Calculated properties

Calculations on Cs2AuSn in I-42m with DFT (PBE) yield a mass density of 4.40 g/cm^3, a decomposition energy ΔEd (compound minus competing phases) of 20 meV atom⁻¹ and a cohesive energy of 2.22 eV per atom.

Calculations on ZrOF2 in C2/m, monoclinic with DFT (PBE) yield a mass density of 4.52 g/cm^3, a decomposition energy ΔEd (compound minus competing phases) of -14 meV atom⁻¹ and a cohesive energy of 6.52 eV per atom.